Calculations on barium lanthanum tantalum oxide (Ba2LaTaO6) (space group R-3, rhombohedral) (ε_biax = -2.4% in the (10-10) plane) with DFT (PBEsol) (remark: without LO-TO splitting) yield a highest-frequency Γ mode without LO–TO splitting of 785 cm⁻¹.
With DFT (PBEsol), we obtain for In6NP4As (space group R3) (remark: without LO-TO splitting) a highest-frequency Γ mode without LO–TO splitting of 455 cm⁻¹.
Calculations on RbNa2H3 (space group Immm) with DFT (PBEsol) (remark: without LO-TO splitting) yield a highest-frequency Γ mode without LO–TO splitting of 893 cm⁻¹.
With DFT (r2SCAN), we obtain for Br2 H1 K1 (space group R-3m, rhombohedral) (under uniaxial strain of -2.4% in the [1-100] direction) (remark: doubtful: the cell may not be fully relaxed; without LO-TO splitting) a highest-frequency Γ mode without LO–TO splitting of 833 cm⁻¹.
Calculations on At1 O6 Rb1 Sr2 (space group R-3, rhombohedral) with DFT (r2SCAN) (remark: without LO-TO splitting) yield a highest-frequency Γ mode without LO–TO splitting of 660 cm⁻¹.
With DFT (r2SCAN), we obtain for Gd2 O7 Si2 (space group C2/m, monoclinic) (at a pressure of 5 GPa) (remark: without LO-TO splitting) a highest-frequency Γ mode without LO–TO splitting of 1081 cm⁻¹.
With hybrid DFT (HSE06), we obtain for gadolinium copper oxide (GdCuO2) (space group P63/mmc, hexagonal) (ε_biax = -3% in the (0001) plane) (remark: without LO-TO splitting) a highest-frequency Γ mode without LO–TO splitting of 728 cm⁻¹.
Calculations on Sr2CuZn (space group R3m) with AM05 (remark: without LO-TO splitting) yield a highest-frequency Γ mode without LO–TO splitting of 189 cm⁻¹.
Calculations on scandium sodium telluride (ScNaTe2) (space group P-421m, tetragonal) with DFT (LDA) (remark: without LO-TO splitting) yield a highest-frequency Γ mode without LO–TO splitting of 264 cm⁻¹.
With DFT (r2SCAN), we obtain for lanthanum tungsten nitride (LaWN3) (space group P21/m, monoclinic) (remark: without LO-TO splitting) a highest-frequency Γ mode without LO–TO splitting of 955 cm⁻¹.
Calculations on K2AlTlTe4 (space group I-42m) with WC (remark: without LO-TO splitting) yield a highest-frequency Γ mode without LO–TO splitting of 288 cm⁻¹.
With MACE-MPA-0 (machine-learned potential), we obtain for Lu2CuO4 (space group Cmce) (remark: without LO-TO splitting) a highest-frequency Γ mode without LO–TO splitting of 653 cm⁻¹.
Calculations on BaNi2Ge2O7 (space group I4/mmm) with SevenNet-0 (machine-learned potential) (remark: not the ground state; without LO-TO splitting) yield a highest-frequency Γ mode without LO–TO splitting of 569 cm⁻¹.
With hybrid DFT (HSE06), we obtain for As1 Au2 Cu1 S4 (space group I-42m, tetragonal) (remark: without LO-TO splitting) a highest-frequency Γ mode without LO–TO splitting of 357 cm⁻¹.
Calculations on H1 I2 K1 (space group C2/c, monoclinic) with rVV10 (remark: without LO-TO splitting) yield a highest-frequency Γ mode without LO–TO splitting of 808 cm⁻¹.
With DFT (r2SCAN), we obtain for Ga2AlSbAs2 (space group Cm) (remark: without LO-TO splitting) a highest-frequency Γ mode without LO–TO splitting of 354 cm⁻¹.
Calculations on Na2ZnGeS3Te (space group Cm) with DFT (r2SCAN) (remark: without LO-TO splitting) yield a highest-frequency Γ mode without LO–TO splitting of 381 cm⁻¹.
Calculations on lithium platinum hydride (Li2PtH6) (space group Fm-3m, cubic) with DFT (r2SCAN) (remark: without LO-TO splitting) yield a highest-frequency Γ mode without LO–TO splitting of 2214 cm⁻¹.
Calculations on the Pd-Ni-Ga compound PdNi2Ga (space group P4/mmm, tetragonal) (in the PdNi2Al lattice) with hybrid DFT (HSE06) (remark: without LO-TO splitting) yield a highest-frequency Γ mode without LO–TO splitting of 251 cm⁻¹.
Calculations on Br1 H1 Tl1 (space group Immm, orthorhombic) with DFT (r2SCAN) (remark: without LO-TO splitting) yield a highest-frequency Γ mode without LO–TO splitting of 4382 cm⁻¹.
With DFT (PBEsol), we obtain for cadmium zinc selenide (Cd2ZnSe3) (space group Cc, monoclinic) (remark: without LO-TO splitting) a highest-frequency Γ mode without LO–TO splitting of 211 cm⁻¹.
Calculations on Al4 In1 P2 Sb3 (space group R3m, rhombohedral) (at a pressure of 4 GPa) with PET-OMat-S (machine-learned potential) (remark: without LO-TO splitting) yield a highest-frequency Γ mode without LO–TO splitting of 450 cm⁻¹.
With hybrid DFT (HSE06), we obtain for Cs2CaGeCl6 (space group Fm-3m) (remark: without LO-TO splitting) a highest-frequency Γ mode without LO–TO splitting of 263 cm⁻¹.
Calculations on magnesium gallium hafnium oxide (MgGa2HfO6) (space group R3, rhombohedral) (under uniaxial strain of -2.4% in the [11-20] direction) with DFT (PBEsol) (remark: without LO-TO splitting) yield a highest-frequency Γ mode without LO–TO splitting of 680 cm⁻¹.